{"formula": "tetragonal ZrO2", "sg": "P42/nmc, no. 137", "case": "Au_Zr", "xc": "hybrid DFT (HSE06)", "remark": "this charge state isn't settled", "Au–O nearest-neighbour bond length for charge +3 [Å]": 1.92, "gold displacement from the lattice site in the +3 charge state [Å]": 0.29, "Au–O nearest-neighbour bond length for charge +1 [Å]": 1.96, "gold displacement from the lattice site in the +1 charge state [Å]": 0.42, "Au–O nearest-neighbour bond length for charge -1 [Å]": 1.96, "gold displacement from the lattice site in the -1 charge state [Å]": 0.46}
{"formula": "free pair of neutral chromium and ruthenium atoms", "case": "lowest electronic state found, classical scattering by the repulsive part of the potential, by centre-of-mass energy", "xc": "scalar-relativistic MP2", "remark": "not checked against measurements; less sure, as one determinant describes the pair poorly; far from CCSD(T), as second order isn't enough", "diffusion cross section at 100 eV [Å²]": 3.53, "diffusion cross section at 300 eV [Å²]": 2.34, "diffusion cross section at 1000 eV [Å²]": 1.35, "diffusion cross section at 3000 eV [Å²]": 0.709}
{"formula": "B segregated to the Σ3 (111)[1-10] symmetric tilt GB in body-centred cubic W", "case": "interstitial, 1.44 solute atoms per nm²", "xc": "PBEsol + SOC + Landauer transport", "remark": "the same calculation in r2SCAN missed its lab check on pure metals' clean boundaries; may not be converged", "RA_doped − RA_clean [fΩ m²]": -0.070, "AR [fΩ m²]": 1.37, "average reflection probability R [%]": 52.1, "ballistic Landauer conductance per unit area [×10¹⁵ S/m²]": 0.3791}
{"formula": "polar orthorhombic HfO2 whose cation sites are 6.25% Al and 6.25% Y, with 3.12% of the O sites vacant to compensate", "case": "stress-free, one quasi-random Hf28Al2Y2O62 cell, lowest unconstrained path found for polarization reversal in 32 formula units", "xc": "HSE06 on r²SCAN+rVV10 geometries", "remark": "the polar phase is strongly distorted", "calculated band gap (at the transition state) [eV]": 5.3}
{"formula": "free-standing rs-GaN(110) (bulk space group Fm-3m, thickness of 16 cation layers)", "case": "bare", "xc": "r²SCAN+rVV10", "remark": "not checked against measurements; the k-mesh can miss a band edge", "average ionization potential of the two surfaces [eV]": 5.54, "electron affinity referenced to the mean vacuum level of the two surfaces [eV]": 4.12, "calculated band gap (counting any surface states) [eV]": 1.4}
{"formula": "tetragonal ordered Ge0.25Si0.75", "sg": "P-4m2, no. 115", "case": "Cr_Ge, an ordered alloy, with the pure elements as reservoirs", "xc": "r²SCAN with HSE06 band edges", "remark": "not checked against measurements", "defect formation enthalpy with the Fermi energy at midgap [eV]": 2.28, "favored charge state for the Fermi level at the gap center [e]": 0.00}
{"formula": "[SnF3(H2O)3]⁺ cation in water", "case": "octahedral, singlet", "xc": "ωB97M-V/SMD//B3LYP-D4 with no outer waters", "minimum Sn–F Wiberg bond order": 0.53, "greatest Wiberg index W(Sn–F)": 0.54, "smallest Wiberg bond order among the Sn–OH2 bonds": 0.36, "max Wiberg BO for Sn–aqua bonds": 0.38}
{"formula": "bare a-InGaZnO4 surface", "case": "Cl atom (bonded to Zn, and to In of the surface) of intact adsorbed ZnCl2, coverage 0.86 per nm²", "xc": "PBEsol ΔSCF on r²SCAN+rVV10 geometries", "remark": "not checked against measurements; one small patch, and a learned potential made the glass", "Cl 2p3/2 XPS chemical shift referenced to the Cl atom bonded to Zn in the free ZnCl2 molecule [eV]": -1.62}
{"formula": "cubic IrAl", "sg": "Pm-3m, no. 221", "case": "freestanding 0.45-nm-thick (100)-oriented thin film, 3 atomic layers, both faces Al-terminated", "xc": "PBEsol on rescaled r²SCAN geometries", "density of states at the Fermi level [states/(eV atom)]": 0.664}
{"formula": "clean ruthenium (0001) surface", "case": "dicarbonyl(cyclopentadienyl)cobalt adsorbed on a full inhibitor layer of (dimethylamino)trimethylsilane (bound by SiMe3(NMe2) → SiC5H14N* + ½ H2; 1.9 per nm²), 1.57 nm² cell", "xc": "transition-state theory on optB88-vdW//r²SCAN+rVV10", "remark": "not checked against measurements; it binds more strongly between the inhibitors; with estimated vibrations", "log10 of the molecular desorption rate constant in s⁻¹ at 150 °C": 12.6}
{"formula": "gaseous trifluoroacetic acid (CF3COOH)", "case": "F atom (bonded to C; one of 3 alike), isolated molecule", "xc": "r²SCAN on r²SCAN+rVV10 geometries", "F Bader charge (ground state) [e]": -0.65, "Bader atomic charge q(F) in the core-hole final state, hole charge counted [e]": 0.09}
{"formula": "β-Si3N4", "sg": "P63/m, no. 176", "case": "Ir_Si, in its lowest form at each charge", "xc": "hybrid DFT (HSE06)", "remark": "not checked against measurements", "ΔEf (q = +1, EF = E_VBM) at a hydrostatic volume change ΔV/V0 = -1.5% [meV]": 134, "ΔEf (q = +1, EF = E_VBM) at a hydrostatic volume change ΔV/V0 = +1.5% [meV]": -138, "change in defect formation energy at -2% biaxial strain in the (001) plane for charge state +1, with the Fermi level at the VBM [meV]": 159, "change in defect formation energy at +2% biaxial strain in the (001) plane for charge state +1, with the Fermi level at the VBM [meV]": -253, "E_form(ε = -1%) − E_form(ε = 0), uniaxial σ ∥ [100], q = +1, EF = EV, lowest-energy orientation [meV]": -34, "E_form(ε = +1%) − E_form(ε = 0), uniaxial σ ∥ [100], q = +1, EF = EV, lowest-energy orientation [meV]": -93}
{"formula": "W-doped In2O3 (Ia-3, 6.25% of In sites substituted, 1.9×10²¹ cm⁻³)", "case": "periodic array of neutral dopants, site beside 6 O, at the undoped r2SCAN lattice, site symmetry 2", "xc": "DFT (r2SCAN)", "remark": "not checked against measurements; another form is close in energy, and other methods may prefer it", "spin–orbit coupling (SOC) contribution to the Fermi level position above the conduction band bottom for rigid-band filling of the pure host to the same electron density [eV]": -0.002}
{"formula": "the reaction CHCHC* → C2H2* + C* on Ni/Si-terminated NiSi(010) (axes b < a < c)", "xc": "optB88-vdW//rev-vdW-DF2", "remark": "the same calculation in rev-vdW-DF2 missed its lab check; the barrier may be too low, as DFT didn't follow the whole path", "transition-state energy relative to the adsorbed reactant [eV]": 1.33}
{"formula": "*CH3CH2CH3 → *CH3CH2CH2 + *H on CoSi2(111) (Si-terminated)", "xc": "RPBE//rev-vdW-DF2", "remark": "the reactant is unbound in this method, so this means little", "transition-state energy relative to the adsorbed reactant [eV]": 1.44}
{"formula": "hydrogen interstitial (H_i) in a-In-Ga-Zn-O with In:Ga:Zn = 5:1:6", "case": "162-atom sample no. 6, Fermi level at the conduction band minimum, against ½H2", "xc": "DD-PBE0", "remark": "a learned potential made the glass; not checked against measurements; includes a lasting rearrangement of the glass", "formation energy E_f at the most favorable site for OH with two neighboring trapped electrons at charge -1 [eV]": 0.13}
{"formula": "elementary step cyclo[C(CH2CH3)CH2CH2CH2CH2]* → cyclo[C(CH2CH3)CH2CH2CH2CH]* + H* on the Mo(110) surface", "xc": "r²SCAN+rVV10//rev-vdW-DF2", "remark": "the same calculation in rev-vdW-DF2 missed its lab check", "transition-state energy relative to the adsorbed reactant [eV]": 0.16}
{"formula": "SiH3Br* decomposition to SiH2Br* + H* on the Si termination of C49-TiSi2(021) in the a < c < b cell setting", "xc": "RPBE//rev-vdW-DF2", "remark": "the saddle has no imaginary mode on a rigid slab; the reactant is unbound in this method, so this means little", "transition-state energy relative to the adsorbed reactant [eV]": 0.10}
{"formula": "rhombohedral Ti5Al2C3", "sg": "R-3m, no. 166", "case": "r2SCAN structure", "xc": "HSE06 + Boltzmann transport with a constant mean free path", "remark": "the same calculation in r2SCAN missed its lab check; so anisotropic that a polycrystal's value can lie far from the mean", "initial slope dρ_H/dB of the ordinary Hall resistivity for B ∥ a at 295 K (negative if electron-like) [×10⁻¹⁰ m³/C]": -4.64, "normal Hall coefficient at 295 K in a weak magnetic field parallel to c (negative for n-type conduction) [×10⁻¹⁰ m³/C]": 3.08, "direction-averaged ordinary low-field Hall coefficient RH at 295 K (negative for electrons) [×10⁻¹⁰ m³/C]": -2.07}
{"formula": "free pair of neutral rhodium and xenon atoms", "case": "lowest electronic state found, spin-unrestricted", "xc": "scalar-relativistic r²SCAN", "expectation value of S² at a separation of 1.4 Å": 0.75, "expectation value of S² at a separation of 1.5 Å": 0.75, "expectation value of S² at a separation of 1.6 Å": 0.75, "expectation value of S² at a separation of 1.8 Å": 0.75, "expectation value of S² at a separation of 2 Å": 0.75, "expectation value of S² at a separation of 2.2 Å": 0.75}
{"formula": "TiN(100) (clean surface)", "case": "reaction MoOCl4 → MoOCl3* + Cl* at a full inhibitor layer of pyridine (bound by pyridine → C5H4N* + ½ H2; 4.5 per nm²), less one molecule per cell,, 1.78 nm² cell", "xc": "optB88-vdW//r²SCAN+rVV10", "remark": "not checked against measurements", "reaction energy with the products still adsorbed, referenced to the separated reactants [eV]": -2.45}
{"formula": "Cu(111) with an adatom", "case": "reaction Cu(tfac)2* → Cu(tfac)2(g) (tfac = trifluoroacetylacetonate) at the added Cu atom (originally bonded to 3 Cu), 1.37 nm² cell", "xc": "RPBE//r²SCAN+rVV10", "remark": "not checked against measurements; a state may be metastable; crowded by its periodic images", "E_des of the etch product [eV]": -1.45}
{"formula": "gas-phase reaction TaCl4(O2CH) → TaHCl4 + CO2", "xc": "PBE0-D3(BJ)", "remark": "not checked against measurements", "reaction enthalpy at 298 K [kJ mol⁻¹]": 113.8, "entropy change of the reaction at 298 K and 1 bar [J/(mol K)]": 160}
{"formula": "perovskite (SrTiO3)_4 containing 1 Sr-site Na and 1 O-site F", "case": "lowest arrangement found, stress-free, space group Cm, pseudocubic axes a ≤ b ≤ c", "xc": "DFT-PBEsol", "remark": "the same calculation in r2SCAN+rVV10 missed its lab check; the cell is polar, so this may be a frozen ferroelectric's response; its symmetry isn't settled; omits the quantum motion that keeps real SrTiO3 non-polar", "soft-mode wavenumber along a [cm⁻¹]": 25, "frequency of the b-polarised soft phonon [cm⁻¹]": 49, "frequency of the c-polarised soft phonon [cm⁻¹]": 226, "ratio of the soft-mode dielectric strength to the ionic permittivity along a": 0.19, "proportion of the ionic dielectric response along b arising from the soft phonon": 0.87, "c-axis soft-mode contribution normalized to the c-axis ionic dielectric constant": 0.36}